First-principles data

crystal & method & remark & electron barrier [eV] & hole barrier [eV] \\
\hline
Cu$_2$HgSiSe$_4$ (110) covered by MoP (10$\bar{1}$1) & r²SCAN+rVV10 with HSE06 band edges & this method failed a lab check: a barrier's change between two metals on one substrate & -0.02 & 1.06 \\